Formula	Space group	Case	Functional	Remark	Result	expt.
GaIn₂La₃	#164	+1.5% uniaxial deformation along [11-20]	HSE06	-	calculated electronic band gap 0.00 eV	-
GaInO₃ II	-	uniaxial ε_[11-20] = -2.25%, ε⊥ = 0	PBEsol	without LO-TO splitting	highest optical phonon frequency at Γ 667 cm^-1	-
LaPtSb	#194	-	PBEsol	-	elastic stiffness c44 37.27 GPa; Hill-averaged Poisson ratio 0.344; aggregate compressional wave velocity VP 3.740 km/s; S-wave velocity of the polycrystalline material 1.826 km/s; Debye temperature from elastic wave velocities 209.9 K	-
FrGaO₂	#122	(001) plane strained biaxially by -3.6%, remaining dimensions unchanged	r2SCAN	without LO-TO splitting	highest optical phonon frequency at Γ 878 cm^-1	-
Ta3ZrW2C3	P3m1	-	PET-OMat-S (machine-learned potential)	without LO-TO splitting	highest optical phonon frequency at Γ 638 cm^-1	-
Ca2YSe3	C2/m	-	PBEsol	-	cell volume per atom 24.3 A^3/atom	-
As₄In₅Sb	#119	-	SOGGA	-	shear modulus (VRH average) 24.19 GPa; VRH Young's modulus 63.19 GPa; elastic stiffness c11 92.32 GPa; elastic stiffness c12 27.63 GPa; elastic stiffness c13 43.55 GPa; elastic stiffness c33 74.28 GPa	-
CaCu₂Pb₂Sc	#164	biaxially strained by +0.5% in the (0001) plane	LDA	-	DOS within ~0.2 eV of EF 0.465 states/eV per atom; average in-plane stress (σxx + σyy)/2 (tensile > 0) 0.734 GPa	-
Au₂NiSc₃	#123	-	r2SCAN	-	crystal density 8.964 g/cc; average nearest-neighbor distance ⟨dNN⟩ 2.845 Å; lattice parameter along the a axis 3.312 Å; c-axis length 9.922 Å; mean bond length between the Au site and its 14 nearest neighbours 3.089 Å	-
YSeF (yttrium selenide fluoride)	#186	-	PBEsol	without LO-TO splitting	highest optical phonon frequency at Γ 297 cm^-1	-
Ag₂SbTe	#187	-	r2SCAN+SOC	-	calculated electronic band gap 0.00 eV	-
BiAsSe	C2/m	at 1 GPa	LDA	-	cell volume per atom 26.0 A^3/atom	-
MgPbSnTe₃	#44	-	MACE-MPA-0 (machine-learned potential)	-	lowest optical phonon frequency at Γ (imaginary shown as negative) -44.47 cm^-1	-
GaP (gallium(III) phosphide)	#136	-	LDA	-	heat of formation -0.32 eV/atom	GaP (cubic, F-43m): formation enthalpy -102.5 kJ/mol (298 K)
BPt₂	#58	-	SG4	-	DOS within ~0.2 eV of EF 0.248 states/eV per atom	-
Au₂Br₄CsRb₅	#12	biaxially strained by -1.5% in the (001) plane	PBEsol	without LO-TO splitting	highest optical phonon frequency at Γ 91 cm^-1	-
CGeTaZr	#187	-	TM	-	cell volume per atom 15.0 A^3/atom	-
CN₂ORu₄	#10	-	TM	-	DOS within ~0.2 eV of EF 0.933 states/eV per atom	-
CdIn₂Se₂Te₂	#5	-	r2SCAN	-	cell volume per atom 33.0 A^3/atom	-
IrSi₂	#58	-	r2SCAN	-	cell volume per atom 15.6 A^3/atom	-
Al₂NiRh	#225	-	HSE06	-	heat of formation -0.97 eV/atom	-
B3 zinc(II) oxide	-	+3% uniaxial deformation along [001]	r2SCAN	-	average lattice thermal conductivity at room temperature 53.80 W/m-K; lattice thermal conductivity κ⊥ (normal to c) at room temperature 52.59 W/m-K; c-axis κ_lat at room temperature 56.21 W/m-K; lattice thermal conductivity (κxx + κyy + κzz)/3 at room temperature with one isotope per element 60.30 W/m-K	unstrained ZnO (P63mc): thermal conductivity 54 W/(m K) (single crystal, along c, 300 K); unstrained ZnO (wurtzite, P63mc): thermal conductivity 60 W/(m K) (300 K), thermal conductivity 60 W/(m K) (in the basal plane)
F₆SnTi	#225	-	GLLB-SC	-	directionally averaged hole effective mass (harmonic mean) 0.744 m_0	-
Ca3PbTe2Br4	Pm	-	rVV10	-	bulk elastic modulus 23 GPa	-
scheelite-type yttrium vanadate	-	-2% uniaxial deformation along [001]	r2SCAN	-	mean transverse strain ε_trans 0.557 %	-
Ga₂LaSr	#38	-	PBEsol	-	DOS within ~0.2 eV of EF 1.008 states/eV per atom; average electron speed at the Fermi level 2.316 10⁵ m/s; shear modulus (VRH average) 21.81 GPa; VRH Young's modulus 55.46 GPa; polarization-averaged intraband plasma energy 2.474 eV; product of resistivity and electron mean free path, averaged over directions 22.07 10⁻¹⁶ Ω m²	-
Ca4Po3Te	Pm-3m	-	HSE06	-	calculated electronic band gap 2.16 eV	-
Al₃As₄In₃Sb₂	#156	-	MACE-MPA-0 (machine-learned potential)	-	heat of formation -0.25 eV/atom	-
AuNi₂	#139	-	rSCAN	-	net magnetic moment μ 0.44 μB per atom	-
KRbSnZn	#11	-	HSE06	-	lowest optical phonon frequency at Γ (imaginary shown as negative) 43.34 cm^-1	-
Co₂IrLa	#166	cell parameters taken from LaFeCo₂	r2SCAN	-	DOS within ~0.2 eV of EF 0.773 states/eV per atom; average electron speed at the Fermi level 2.963 10⁵ m/s; spin polarization P close to the Fermi level -2.53 %; maximum spin magnetic moment on a single atom 1.582 μ_B	-
GeIrLiZr	#216	-	WC	-	heat of formation -0.78 eV/atom	-